amorphous SiO$_2$ with a surface OH concentration of 4.1 per nm², reaction O-H* + O-Ni(C5H5)* → (O)2Ni* + CpH (later ligand exchange; following O-H* + NiCp2 → O-Ni(C5H5)* + CpH; the grafted Ni is bonded to one O and one OH of the surface), 1.45 nm² cell by r2SCAN+rVV10 (remark: not checked against measurements; one patch of a glass that a learned potential made) => reaction energy (to the separated products) 1.99 eV, reaction energy (to the adsorbed products, before desorption) 0.65 eV, desorption energy of the gaseous product 1.34 eV